Computed values

Q: What does PBEsol ΔSCF on r2SCAN+rVV10 geometries give for a Cl atom (in Cl3Zr; bonded to Zr; one of 3 alike) of reacted ZrCl4 (split into Cl3Zr (on O) and Cl (on Si)) on dried non-crystalline SiO2 with strained, surface-exposed Si and free OH at an areal density of 1.4 nm⁻² (adsorbed at an areal density of 0.69/nm²) (remark: not checked against measurements; one small patch, and a learned potential made the glass; the surface is metastable, as it has a lower form; other products may be lower)?
A: The Cl 2p3/2 CLS vs. Zr-bonded Cl in gas-phase ZrCl4 is -0.80 eV.

Task: estimate the r2SCAN ΔSCF on r2SCAN+rVV10 geometries result for a Cl atom (bonded to Si, and to Ru of the surface; Cl-Si 2.39 Å, Cl-surface Ru 2.41 Å; one of 2 alike) of intact adsorbed Si2Cl6 on Ru(0001) with one hcp-bound O atom per four top-layer Ru atoms (2×2 periodicity) (adsorbed at an areal density of 0.99/nm²) (remark: not checked against measurements; at best metastable, as a reacted form is lower).
Answer: Cl 2p3/2 BE shift (after adding the work function of the surface without adsorbates, reference: Cl attached to Si in Si2Cl6 vapor) -2.99 eV, Cl 2p3/2 binding-energy shift excluding final-state relaxation, relative to Cl bound to Si in gaseous Si2Cl6 and aligned to the vacuum level by adding the adsorbate-free work function -0.16 eV and Cl 2p3/2 core-level shift minus its initial-state part, both relative to Cl bonded to Si in gas-phase Si2Cl6 and with the adsorbate-free surface work function added -2.83 eV